Calculations on the (112) surface of BaZn2Al2 in I4/mmm (ending in Zn over BaAl2) with r²SCAN yield an outward displacement of the outermost Zn atoms relative to the slab centre of -0.35 Å.